With rev-vdW-DF2//r2SCAN+rVV10, we obtain for RuO4 adsorbed on α-cristobalite SiO2(101) with 4.9 Si-CH3 per nm² (coverage 0.61 per nm², intact) (remark: not checked against measurements; at best metastable, as a reacted form is lower in r2SCAN+rVV10) an adsorbate binding energy E_b (more negative = stronger binding) of -0.25 eV.